Simulation summary

We ran r2SCAN+rVV10 on ordered In0.75Al0.25N in Cm and found that its E_form is -0.47 eV per atom.
When Pd5Te6 in C2/m is calculated with r2SCAN+rVV10, the E_form is -0.28 eV per atom.
When GeHgRb2Te4 in I-42m is calculated with r2SCAN+rVV10, the E_form is -0.64 eV per atom.
When MgSb4Si2Zn in I-4 is calculated with HSE06, the E_form is -0.07 eV per atom.